Simulation summary

r2SCAN predicts that Y on Ca's site next to interstitial H in CaF2 in Fm-3m (in its lowest form at each charge) (remark: not checked against measurements) has a relaxation volume in charge state 0 of 3.0 Å3, a lower bound over defect orientations of the formation energy change per unit tensile biaxial strain in the (001) plane, defect charge 0 of -39 meV/%, a (dE_f/dε_∥)_max over orientations, (001) biaxial strain, tension positive, q = 0 of -16 meV/%, a lowest slope of formation energy vs. tensile strain among defect orientations, uniaxial stress along [110], charge 0 of -10 meV/% and a dE_f/dε for uniaxial stress ∥ [110] (ε > 0 in tension, q = 0, max. over orientations) of -4 meV/%. DD-PBE0 on HSE06 geometries gives the Ga-Si pair (Ga_Hf–Si_Hf) in HfO4Zr in Pc, no. 7 (polar orthorhombic phase, Hf and Zr in alternate (001) planes, charge 0, spin 1/2, about C1 symmetry, nucleus: Hf with 7 O at 2.10 to 2.27 Å, 3.61 Å from the atom with the most spin) (remark: a lower, rearranged state exists; the isotropic part lacks core polarization) an isotropic hyperfine coupling constant of ¹⁷⁷Hf of -7.94 MHz and an axial part (A∥ − A_iso)/2 of the ¹⁷⁷Hf hyperfine tensor of 0.36 MHz. r2SCAN+rVV10//rev-vdW-DF2 gives CH3CH2I* dissociation to CH3CHI* + H* on Cl/Ru(0001) with 5.9 Cl atoms/nm² (periodic surface cell of 1.02 square nanometres) (remark: the same calculation in rev-vdW-DF2 missed its lab check on clean surfaces' barriers; the barrier may be too high, as the path starts above the reactants' lowest state; the clean surface's value is doubtful) a TS energy shift, covered minus clean surface, gas-referenced of 1.18 eV. harmonic transition-state theory on rev-vdW-DF2 gives the reaction Ir(C2H4)2(Cp)* → Ir(C2H4)2* + (Cp)* on Ir(111) precovered with 5.6 CO per nm² (periodic surface cell of 1.61 square nanometres) (remark: this method missed its lab check on clean surfaces' barriers; any barrier to entering the layer is left out; DFT didn't follow the whole path; may be too fast, as any rise to the separated fragments isn't counted) a log₁₀ of the reaction probability per gas-surface collision at 300 °C, without blocking by the layer of -5.5. RPBE on r2SCAN+rVV10 geometries predicts that single Pb atom on unsupported graphene with a six-carbon hole (one ring) functionalized with F, one per rim atom on all 6 rim atoms (remark: the same calculation in r2SCAN+rVV10 missed its lab check) has a transition-state energy for penetration relative to the free atom of 0.77 eV and an ETS for penetration vs. adatom on the pristine sheet of 0.74 eV. PBEsol ΔSCF on r2SCAN+rVV10 geometries predicts that a C atom (in C12H29N3Ta; bonded to 2 H, N and C; one of 4 alike) of the adsorbed product of the step O-H* + Ta(NtBu)(NEt2)3 → O-Ta(NtBu)(NEt2)2* + HNEt2 on hydroxylated monoclinic HfO2(001), with 7.6 bridging OH per nm² (coverage 0.95 per nm²) (remark: its lab check passed, but had no case like this; the product may have lower forms) has a C 1s core ionization energy (relative to the vacuum level of the surface with no adsorbate, calibrated using one experimental peak) of 290.34 eV. PBEsol ΔSCF on r2SCAN+rVV10 geometries predicts that an F atom (in HF, which has no bond to the surface; bonded to H; donating an H bond to F) of reacted F2 (split into HF (with H from the slab, with no bond to the surface) and F (on Ge)) on dimerized Ge(100) (2×1) with a monolayer of H, one on each dimer atom (adsorbed at an areal density of 0.78/nm²) (remark: other products may be lower) has a F 1s core ionization energy (relative to the vacuum level of the surface with no adsorbate, calibrated using one experimental peak) of 690.51 eV. r2SCAN gives a Zn atom (bonded to 4 O and 1 H; to 4 O without the defect; 1.88 Å from the defect) at an O vacancy with one H 3.9 Å away (charge -1; as H on metal; the missing O was bonded to 1 In and 3 Zn; the metals nearest to the vacant site are Zn at 1.5 Å, Zn at 1.7 Å, Zn at 1.8 Å, Zn at 2.6 Å and Zn at 2.9 Å) in amorphous In-Zn oxide (In:Zn = 1:3) (remark: such values missed their lab check; a learned potential made the glass; metals trap two of the electrons, and in HSE06 such forms are almost never as stable as charge +1) a nuclear quadrupole coupling constant C_Q of ⁶⁷Zn of -17.8 MHz and a ηQ of 0.84.